Calculated properties

Cd3Zn2S5 (Cm), (010) surface, 7.9 Å film
functional: Stillinger-Weber (force field)
surface energy γ: 1.00 J/m²

MoB-type tungsten monoboride, (110) facet, slab thickness = 5.6 Å
functional: PET-OMat-S (machine-learned potential)
surface energy γ: 2.57 J/m²

zinc telluride (ZnTe), (110) facet, slab thickness = 8.6 Å
functional: PET-OMAD-S (machine-learned potential)
surface energy γ: 0.31 J/m²
observed: surface energy 0.56 J/m² ((110) face, fracture energy, fracture experiments)

NiCu<sub>5</sub> intermetallic (Cmmm), (010) facet, slab thickness = 21.2 Å
functional: MACE-MPA-0 (machine-learned potential)
surface energy γ: 1.41 J/m²

Heusler VMn<sub>2</sub>Al, (110) facet, slab thickness = 8.1 Å
functional: DFT (PBEsol)
remark: doubtful
surface energy γ: 2.76 J/m²

Ni<sub>2</sub>AuBi intermetallic (Fm-3m), (110) facet, slab thickness = 4.4 Å
functional: DFT (PBE)
surface energy γ: 0.80 J/m²

RhCuAl<sub>4</sub> intermetallic (I422), (100) facet, slab thickness = 6.0 Å
functional: PET-OMAD-S (machine-learned potential)
surface energy γ: 1.69 J/m²

yttrium scandium indium nitride YScInN<sub>3</sub> (Imm2), (100) facet, slab thickness = 5.0 Å
functional: PET-OMat-S (machine-learned potential)
surface energy γ: 2.15 J/m²

CdHgZn3S5 (R3m), (11-20) surface, 5.9 Å film
functional: rev-vdW-DF2
remark: doubtful: it includes the strain energy of another functional's geometry
surface energy γ: 0.51 J/m²

GaAlAsSb (R3m), (11-20) surface, 10.5 Å film
functional: SevenNet-0 (machine-learned potential)
surface energy γ: 0.44 J/m²

KMo3S3 (P63/m), (0001) surface, 6.6 Å film
functional: DFT-LDA
surface energy γ: 1.27 J/m²

cadmium mercury selenide CdHgSe<sub>2</sub> (P3m1), (11-20) facet, slab thickness = 4.3 Å
functional: DFT-LDA
remark: doubtful: it includes the strain energy of another functional's geometry
surface energy γ: 0.36 J/m²

Ta2Mo3 (Fmmm), (010) surface, 6.9 Å film
functional: MACE-MPA-0 (machine-learned potential)
surface energy γ: 2.65 J/m²

ZrTi3N4 (C2/m), (010) surface, 4.6 Å film
functional: DFT (PBE)
surface energy γ: 2.71 J/m²

titanium monosilicide (TiSi) (Cmmm), (100) facet, slab thickness = 12.7 Å
functional: PET-MAD-S 1.6 (machine-learned potential)
surface energy γ: 1.73 J/m²

TiCu<sub>2</sub>Al intermetallic (P4mm), (110) facet, slab thickness = 8.3 Å
functional: DFT (PBE)
surface energy γ: 1.53 J/m²

SnGeN<sub>2</sub> (Ima2), (010) facet, slab thickness = 3.8 Å
functional: MACE-MPA-0 (machine-learned potential)
surface energy γ: 0.78 J/m²

Ba2TiNbS6 (P-3m1), (10-10) surface, 17.5 Å film
functional: MACE-MPA-0 (machine-learned potential)
surface energy γ: 0.24 J/m²

VCoSi (Pnma), (010) surface, 7.0 Å film
functional: DFT (r2SCAN)
surface energy γ: 3.25 J/m²

alpha-dicobalt silicide, (100) facet, slab thickness = 7.3 Å
functional: DFT (PBE)
surface energy γ: 2.30 J/m²

TiW intermetallic (Cmmm), (100) facet, slab thickness = 6.3 Å
functional: SevenNet-l3i5 (machine-learned potential)
surface energy γ: 2.89 J/m²

zirconium mononitride (ZrN) (P6<sub>3</sub>/mmc), (10-10) facet, slab thickness = 8.2 Å
functional: DFT (PBE)
remark: doubtful: it includes the strain energy of another functional's geometry
surface energy γ: 2.08 J/m²

monoclinic InGaO<sub>3</sub>, (100) facet, slab thickness = 12.7 Å
functional: PBE+D3(BJ)
remark: doubtful: it includes the strain energy of another functional's geometry
surface energy γ: 0.72 J/m²

gallium(III) phosphide (GaP), (110) facet, slab thickness = 9.6 Å
functional: DFT-LDA
surface energy γ: 0.99 J/m²
observed: surface energy 0.94 J/m² ((110) face, fracture energy, fracture experiments)

FeNi (P-6m2), (11-20) surface, 8.8 Å film
functional: vdW-DF-C09
remark: doubtful: it includes the strain energy of another functional's geometry
surface energy γ: 3.08 J/m²

hafnium disilicide (HfSi<sub>2</sub>) (Fddd), (100) facet, slab thickness = 6.3 Å
functional: rVV10
remark: doubtful: it includes the strain energy of another functional's geometry
surface energy γ: 2.11 J/m²

TiNiGeSi (Pmn21), (100) surface, 3.9 Å film
functional: DFT (PBE)
surface energy γ: 1.21 J/m²

hafnium titanate (HfTiO<sub>4</sub>) (P-42<sub>1</sub>m), (001) facet, slab thickness = 18.5 Å
functional: DFT (PBEsol)
surface energy γ: 1.89 J/m²

WC-type molybdenum phosphide, (11-20) facet, slab thickness = 9.6 Å
functional: DFT (PBEsol)
surface energy γ: 2.73 J/m²

Al<sub>2</sub>GaP<sub>2</sub>As (Imm2), (010) facet, slab thickness = 17.6 Å
functional: rSCAN
remark: doubtful: it includes the strain energy of another functional's geometry
surface energy γ: 1.06 J/m²

monoclinic MnWO4 (P2/c), (001)-oriented surface, 5.0 Å thick
functional: PET-OMat-S (machine-learned potential)
surface energy γ: 0.86 J/m²

Sc (Fm-3m), (111) surface, 5.4 Å film
functional: DFT (r2SCAN)
surface energy γ: 1.23 J/m²